First-principles data

lutetium(III) telluride (space group No. 70) by r2SCAN => B_0 36 GPa
Bi6PuO12 (space group No. 148) by r2SCAN => B_0 61 GPa
KAuTl (space group Pnma) by r2SCAN => B_0 27 GPa
WNi2 (space group No. 71) by LDA => B_0 299 GPa
NaF (space group F-43m) by r2SCAN => B_0 37 GPa; vs measured: NaF (NaCl structure, Fm-3m): bulk modulus 46.5 GPa (298 K, adiabatic)
Ti3V2Mn3 (space group No. 71) by r2SCAN => B_0 101 GPa
ZrNiGe2 (space group Pbam) by r2SCAN => B_0 148 GPa
Y2ZrO5 (space group No. 62) by r2SCAN => B_0 187 GPa
monoclinic Nb6C5 (space group No. 12) by r2SCAN => B_0 275 GPa
BiMgVO5 (space group No. 14) by r2SCAN+U => B_0 79 GPa
cesium strontium iodide (space group No. 63) by r2SCAN => B_0 13 GPa
Nb6RhAu (space group No. 200) by PBEsol => B_0 210 GPa
PbSi7 (space group No. 215) by r2SCAN+rVV10 => B_0 84 GPa
Eu2Ni2Hg (space group No. 65) by r2SCAN => B_0 56 GPa
AgCuHgSnSe4 (space group No. 82) by r2SCAN => B_0 55 GPa
IrGa4Al (space group No. 140) by r2SCAN => B_0 111 GPa
Re4As5S4 (space group No. 216) by r2SCAN+rVV10 => B_0 108 GPa
GdAuZn2 (space group No. 63) by PBEsol => B_0 95 GPa
MnPd7 (space group No. 225) by r2SCAN => B_0 175 GPa
YPtIn5 (space group P4/mmm) by r2SCAN => B_0 76 GPa
Cu2CoB2O6 (space group No. 14) by r2SCAN+U => B_0 112 GPa
Ba9In4H (space group No. 87) by r2SCAN+rVV10 => B_0 19 GPa
InWO4 (space group No. 65) by r2SCAN+U => B_0 214 GPa
Zr4BN3 (space group No. 221) by r2SCAN+rVV10 => B_0 238 GPa